First-principles data

HSE06 on r2SCAN geometries gives an In atom (neighbours O at 2.18, 2.20, 2.22, 2.22, 2.25 and 2.32 Å; nearest metal Zn at 3.06 Å; 3.92 Å from the defect) at an O vacancy (charge +1; the missing O was bonded to 2 In and 2 Zn; nearest metals In at 2.1 Å, Zn at 2.4 Å, In at 2.4 Å, Zn at 2.8 Å and Zn at 3.8 Å) in InGaZnO4 in the amorphous phase (remark: a learned potential made the glass; it may ionize in a larger cell; this form is never the stable one in HSE06) a site-projected s spin magnetisation (PAW sphere) of 0.015 electrons, a p spin population ρ_p inside the atom's PAW sphere of 0.003 electrons and a d contribution to the atomic spin moment inside the PAW sphere of 0.001 electrons.